Computed values

Q: What does DFT-r2SCAN give for BaPdGa3 [I4mm]?
A: The states at the Fermi level is 0.43 per eV per atom.